DFT results

A15 V₃Sb (Pm3̄n, no. 223) by LAK (remark: doubtful) => near-Fermi-level density of states (DOS, window half-width ≈ 0.2 eV) 0.432 states/eV per atom
ordered Ta₀.₅Nb₀.₅C (P4/mmm, no. 123) by r2SCAN meta-GGA => near-Fermi-level density of states (DOS, window half-width ≈ 0.2 eV) 0.322 states/eV per atom, Fermi velocity averaged over the Fermi surface 8.958 10⁵ m/s
Si2 Sn2 Sr1 (P3̄m1, no. 164), on the lattice of SrAl2Si2 by DFT (PBEsol) => near-Fermi-level density of states (DOS, window half-width ≈ 0.2 eV) 0.412 states/eV per atom, orientationally averaged unscreened plasma frequency 4.962 eV, Drude plasma frequency for light polarized in the basal plane 4.694 eV, ωp ∥ c 5.458 eV, (ρλ)_avg over directions 16.05 10⁻¹⁶ Ω m², in-plane ρ0 × λ (⊥ c) 18.85 10⁻¹⁶ Ω m²
rock-salt NbC (Fm3̄m, no. 225) by RPBE => near-Fermi-level density of states (DOS, window half-width ≈ 0.2 eV) 0.377 states/eV per atom, Fermi velocity averaged over the Fermi surface 7.913 10⁵ m/s, orientationally averaged unscreened plasma frequency 7.358 eV, (ρλ)_avg over directions 7.287 10⁻¹⁶ Ω m²
TiSe (P-6m2) by DFT (PBEsol) (remark: doubtful) => near-Fermi-level density of states (DOS, window half-width ≈ 0.2 eV) 0.210 states/eV per atom
rhombohedral Sb (R-3m), +2% biaxial strain in the (0001) plane by r2SCAN meta-GGA (remark: doubtful: the k-mesh, or the interpolation on it, may be too coarse) => near-Fermi-level density of states (DOS, window half-width ≈ 0.2 eV) 0.066 states/eV per atom
C1 Ge1 Li2 (P6₃/mmc, no. 194) by DFT (PBE) (remark: doubtful) => near-Fermi-level density of states (DOS, window half-width ≈ 0.2 eV) 0.375 states/eV per atom
rutile-type IrO₂, -2.4% biaxial strain in the (001) plane by DFT (PBEsol) => near-Fermi-level density of states (DOS, window half-width ≈ 0.2 eV) 0.441 states/eV per atom, orientationally averaged unscreened plasma frequency 4.056 eV, Drude plasma frequency for light polarized in the basal plane 4.316 eV, ωp ∥ c 3.479 eV, (ρλ)_avg over directions 11.65 10⁻¹⁶ Ω m², in-plane ρ0 × λ (⊥ c) 10.68 10⁻¹⁶ Ω m²
Cd1 Cu1 P1 (P6₃/mmc, no. 194) by r2SCAN meta-GGA => near-Fermi-level density of states (DOS, window half-width ≈ 0.2 eV) 0.255 states/eV per atom, orientationally averaged unscreened plasma frequency 4.407 eV, Drude plasma frequency for light polarized in the basal plane 4.502 eV, ωp ∥ c 4.211 eV, (ρλ)_avg over directions 18.25 10⁻¹⁶ Ω m², in-plane ρ0 × λ (⊥ c) 17.20 10⁻¹⁶ Ω m²
B2 W₀.₅Mo₀.₅ (Pm3̄m, no. 221) by DFT (PBE) => near-Fermi-level density of states (DOS, window half-width ≈ 0.2 eV) 0.524 states/eV per atom, Fermi velocity averaged over the Fermi surface 6.204 10⁵ m/s, modulus of rigidity (Hill average) 135.0 GPa, Hill Young's modulus EH 349.2 GPa, elastic stiffness coefficient c11 491.7 GPa, elastic stiffness coefficient c12 177.9 GPa
Al2 Cu1 Rh1 (P4/mmm, no. 123) by DFT (PBEsol) => near-Fermi-level density of states (DOS, window half-width ≈ 0.2 eV) 0.291 states/eV per atom, Fermi velocity averaged over the Fermi surface 7.396 10⁵ m/s, modulus of rigidity (Hill average) 73.27 GPa, Hill Young's modulus EH 191.7 GPa, elastic stiffness coefficient c11 229.7 GPa, elastic stiffness coefficient c12 131.6 GPa
hcp Hf, at 3 GPa by DFT (PBEsol) => near-Fermi-level density of states (DOS, window half-width ≈ 0.2 eV) 0.784 states/eV per atom, Fermi velocity averaged over the Fermi surface 3.524 10⁵ m/s, modulus of rigidity (Hill average) 57.21 GPa, Hill Young's modulus EH 148.9 GPa, elastic stiffness coefficient c11 203.2 GPa, elastic stiffness coefficient c12 84.43 GPa; vs measured: Hf (P63/mmc) at ambient pressure: C11 181.1 GPa (single crystal, 298 K), C12 77.2 GPa (single crystal, 298 K); Hf (hcp, P63/mmc) at ambient pressure: shear modulus 55.8 GPa; Hf (hexagonal, P63/mmc) at ambient pressure: Young's modulus 138 GPa (298 K)